cerium thorium oxide CeTh$_{2}$O$_{6}$ (P$\bar{3}$m1) / r²SCAN / energy of formation -4.03 eV per atom
Mg30ZnFeO32 (P4/mmm) / r2SCAN+U / energy of formation -2.95 eV per atom
intermetallic WMo$_{2}$ (I4/mmm) / r²SCAN / energy of formation 0.00 eV per atom
Li8CeSe6 (R-3) / r²SCAN / energy of formation -1.51 eV per atom
MoI3 (P21/m) / r2SCAN+U+rVV10 / energy of formation -0.12 eV per atom [measured: MoI3 (phase not stated): formation enthalpy -113 kJ/mol]
strontium platinum gallium germanide Sr$_{2}$Pt$_{4}$GaGe$_{3}$ (P$\bar{4}$m2) / r²SCAN / energy of formation -0.88 eV per atom
NaAgGeBr$_{4}$ (Imma) / r2SCAN+rVV10 / energy of formation -0.84 eV per atom
calcium cobalt fluoride CaCoF$_{5}$ (P2$_{1}$/c) / r2SCAN+U / energy of formation -3.04 eV per atom
magnesium nickel oxide MgNi$_{2}$O$_{4}$ (Cm) / r2SCAN+U / energy of formation -1.55 eV per atom
intermetallic Ca$_{2}$MnPd$_{9}$ (P4/mmm) / r²SCAN / energy of formation -0.46 eV per atom
hafnium titanium aluminum nitride HfTi$_{2}$AlN (P4/mmm) / r²SCAN / energy of formation -1.00 eV per atom
Nb$_{4}$AlSiC$_{2}$ (P$\bar{6}$m2) / r²SCAN / energy of formation -0.60 eV per atom
intermetallic LaY$_{4}$Sc$_{2}$ (P1) / r²SCAN / energy of formation 0.08 eV per atom
C8H12NO5PS2 (P21/m) / r2SCAN+rVV10 / energy of formation -0.44 eV per atom
ytterbium manganese germanide YbMn$_{2}$Ge$_{2}$ (I4/mmm) / r²SCAN / energy of formation -0.55 eV per atom
Ag2CuNiF6 (P21/c) / r2SCAN+U / energy of formation -1.73 eV per atom
calcium cadmium oxide Ca$_{4}$CdO$_{5}$ (C2/m) / r²SCAN / energy of formation -2.84 eV per atom
titanyl fluoride (TiOF$_{2}$) (P4/mmm) / r²SCAN / energy of formation -3.46 eV per atom
MgPd5Pt6 (Immm) / r²SCAN / energy of formation -0.22 eV per atom
intermetallic WMnFe (Imma) / r²SCAN / energy of formation 0.14 eV per atom
manganese chromium oxide MnCr$_{3}$O$_{8}$ (Cmc2$_{1}$) / r2SCAN+U / energy of formation -1.90 eV per atom
W$_{3}$Te$_{2}$S$_{4}$ (P3m1) / r2SCAN+rVV10 / energy of formation -0.55 eV per atom
magnesium titanium niobium nitride Mg$_{2}$TiNbN$_{4}$ (P2/m) / r²SCAN / energy of formation -1.40 eV per atom
Y3Ni5Al19 (Cmcm) / r²SCAN / energy of formation -0.53 eV per atom
C8H9NO6 (P-1) / r2SCAN+rVV10 / energy of formation -0.58 eV per atom
Ag2Al (Pnma) / r²SCAN / energy of formation -0.04 eV per atom
UFe₆Ga₆ (Immm) / r²SCAN / energy of formation -0.20 eV per atom
Cu(NH3)Cl (I213) / r2SCAN+rVV10 / energy of formation -0.54 eV per atom
YSc$_{2}$RhAl$_{3}$Si$_{2}$ (Amm2) / r²SCAN / energy of formation -0.90 eV per atom
lanthanum gallium germanide La$_{3}$Ga$_{3}$Ge (Imm2) / r²SCAN / energy of formation -0.80 eV per atom
Ca5Au2Sb5 (C2/m) / r2SCAN+rVV10 / energy of formation -0.95 eV per atom
cesium potassium vanadium sulfide CsKVS$_{3}$ (C2/m) / r2SCAN+rVV10 / energy of formation -1.41 eV per atom